DFT results

## orthorhombic ordered Cd0.25Mg0.75Se0.25Te0.75 (Amm2)
mBEEF results
hole conductivity effective mass (directional harmonic mean): 0.457 m_e

## AgCuF6 (P312)
HSE06 results
hole conductivity effective mass (directional harmonic mean): 1.541 m_e
modulus of rigidity (Hill average): 40.98 GPa
isotropic Young's modulus in the Voigt–Reuss–Hill (VRH) scheme: 103.9 GPa
elastic stiffness coefficient c11: 107.2 GPa
elastic stiffness coefficient c12: 44.55 GPa
elastic stiffness coefficient c13: 60.20 GPa

## monoclinic ordered Ba2Sn0.5Si0.5S4 (Pm)
r2SCAN+SOC results
remark: doubtful
hole conductivity effective mass (directional harmonic mean): 0.640 m_e

## InPO4 (Cmmm)
PBEsol+D3(BJ) results
hole conductivity effective mass (directional harmonic mean): 1.461 m_e

## tetragonal Al2InNP2 (I-4m2)
mBJ results
remark: doubtful
hole conductivity effective mass (directional harmonic mean): 0.352 m_e

## CuScAl4O8 (R3m)
r2SCAN results
remark: doubtful
hole conductivity effective mass (directional harmonic mean): 6.048 m_e

## PtGeS (P213)
GAM results
hole conductivity effective mass (directional harmonic mean): 0.384 m_e

## rhombohedral TlNaO2 (R3m)
r2SCAN results
hole conductivity effective mass (directional harmonic mean): 1.249 m_e

## hexagonal HfLiNO (P-6m2)
TASK results
hole conductivity effective mass (directional harmonic mean): 1.211 m_e

## hexagonal TlYSSe (P-6m2)
N12 results
hole conductivity effective mass (directional harmonic mean): 0.339 m_e

## hexagonal PbCuY3S7 (P63)
PBEsol results
hole conductivity effective mass (directional harmonic mean): 0.769 m_e
modulus of rigidity (Hill average): 27.75 GPa
isotropic Young's modulus in the Voigt–Reuss–Hill (VRH) scheme: 72.39 GPa
elastic stiffness coefficient c11: 117.2 GPa
elastic stiffness coefficient c12: 45.70 GPa

## monoclinic Hg2Mg4Se4TeS (Cm)
HSE06 results
remark: doubtful
hole conductivity effective mass (directional harmonic mean): 0.365 m_e

## tetragonal K2RbTeH (P4/mmm)
mBJ results
hole conductivity effective mass (directional harmonic mean): 1.213 m_e

## tetragonal AgCuB2S4 (I-4)
TASK results
hole conductivity effective mass (directional harmonic mean): 0.952 m_e

## SnGeSeTe (Pmc21)
optB88-vdW results
hole conductivity effective mass (directional harmonic mean): 0.693 m_e
modulus of rigidity (Hill average): 13.07 GPa
isotropic Young's modulus in the Voigt–Reuss–Hill (VRH) scheme: 32.79 GPa
Poisson's ratio (Voigt–Reuss–Hill average): 0.255

## monoclinic GaNa4I2Cl3 (Cm)
r2SCAN results
remark: doubtful
hole conductivity effective mass (directional harmonic mean): 2.849 m_e

## PbCaS2 (R-3m)
PBEsol results
hole conductivity effective mass (directional harmonic mean): 0.312 m_e
modulus of rigidity (Hill average): 34.99 GPa
isotropic Young's modulus in the Voigt–Reuss–Hill (VRH) scheme: 88.04 GPa
elastic stiffness coefficient c11: 101.4 GPa
elastic stiffness coefficient c12: 31.88 GPa

## Bi7SbO12 (P1)
r2SCAN results
hole conductivity effective mass (directional harmonic mean): 1.108 m_e
highest phonon frequency at q = 0 for the cell used in the calculation: 641.2 1/cm
mixing energy relative to Bi2O3 and Sb2O3 in the Pccn structure: -2.779 meV per atom

## rhombohedral SnInYSrO6 (R3)
LDA results
remark: doubtful
hole conductivity effective mass (directional harmonic mean): 2.471 m_e

## orthorhombic MoMg3P4 (Pmn21)
r2SCAN results
remark: doubtful
hole conductivity effective mass (directional harmonic mean): 0.749 m_e

## Ba2SnF6 (Immm)
PBEsol results
hole conductivity effective mass (directional harmonic mean): 2.625 m_e
modulus of rigidity (Hill average): 23.29 GPa
isotropic Young's modulus in the Voigt–Reuss–Hill (VRH) scheme: 62.60 GPa
Poisson's ratio (Voigt–Reuss–Hill average): 0.344
polycrystalline longitudinal sound velocity: 4.362 km/s

## orthorhombic ordered Rb0.75K0.25H (Cmmm)
HSE06 results
remark: doubtful
hole conductivity effective mass (directional harmonic mean): 1.002 m_e

## HgZnSSe (Cm)
PBEsol results
hole conductivity effective mass (directional harmonic mean): 0.115 m_e

## Ba2AlNbO6 (Fm-3m)
WC results
remark: doubtful
hole conductivity effective mass (directional harmonic mean): 1.206 m_e

## Ca2MgCrO6 (I4/m)
LDA results
remark: doubtful
hole conductivity effective mass (directional harmonic mean): 2.263 m_e

## monoclinic BaHBr2 (P2/m)
N12 results
remark: doubtful
hole conductivity effective mass (directional harmonic mean): 0.991 m_e

## rhombohedral Al5In2As4P3 (R3m)
PBEsol results
hole conductivity effective mass (directional harmonic mean): 0.270 m_e
modulus of rigidity (Hill average): 37.58 GPa
isotropic Young's modulus in the Voigt–Reuss–Hill (VRH) scheme: 96.08 GPa
elastic stiffness coefficient c11: 129.2 GPa
elastic stiffness coefficient c12: 46.95 GPa

## rhombohedral ordered ZnAl1.5In0.5O4 (R-3m)
r2SCAN+D4 results
hole conductivity effective mass (directional harmonic mean): 1.767 m_e
highest phonon frequency at q = 0 for the cell used in the calculation: 722.9 1/cm
mixing energy relative to ZnAl2O4 and ZnIn2O4 in the Fd-3m structure: 51.88 meV per atom

## tetragonal CaAgCsH4 (I4mm)
r2SCAN results
remark: doubtful
hole conductivity effective mass (directional harmonic mean): 1.126 m_e

## trigonal InBaO6I (P312)
r2SCAN results
remark: doubtful
hole conductivity effective mass (directional harmonic mean): 5.894 m_e

## tetragonal CoAgCuBr4 (I-4)
PBEsol results
hole conductivity effective mass (directional harmonic mean): 1.427 m_e
modulus of rigidity (Hill average): 7.38 GPa
isotropic Young's modulus in the Voigt–Reuss–Hill (VRH) scheme: 19.50 GPa
highest phonon frequency at q = 0 for the cell used in the calculation: 239.8 1/cm
maximum atom-resolved spin moment: 2.281 μB
mixing energy relative to Cu2CoBr4 and Ag2CoBr4 in the I-42m structure: -0.600 meV per atom

## LiLuRuH6 (F-43m)
LDA results
remark: doubtful
hole conductivity effective mass (directional harmonic mean): 5.335 m_e